First-principles data

Formula; Symmetry; System; Functional; Remark; Result
CuCrS2; R3m; (11-20) surface, 6.9 Å film; GGA-PBEsol; -; γ_surf 0.76 J/m2
AlIn2MgSr; I-4m2; neutral Al monovacancy (VAl), 25-atom cell, from the pure elements; r2SCAN+SOC; doubtful: it includes the strain energy of another functional's geometry; energy of formation 1.43 eV
BiCsSn; P63mc; -; PET-OMat-S (machine-learned potential); -; volume per atom 45.6 Å³/atom
ClHOTh; R-3m; 2D sheet, 1 layer; r2SCAN meta-GGA; -; conduction-band effective mass 3.15 m_0
BaBiMg2Sb; P3m1; Te substituting for Sb (TeSb), 1 in 9; r2SCAN meta-GGA; -; energy of substitution -0.11 eV
MoSe4Sn; -; 2D sheet; r2SCAN meta-GGA; -; "lattice parameter along the a axis 3.447 angstrom; b 6.588 angstrom; thickness t measured between outermost atomic centres 3.320 angstrom"
MgCuP; F-43m; -; DFT-LDA; -; calculated lowest direct bandgap 0.652 eV
TiV2Mn; Immm; -; r2SCAN meta-GGA; -; average DOS within approximately ±0.4 eV of the Fermi level 0.976 states/eV per atom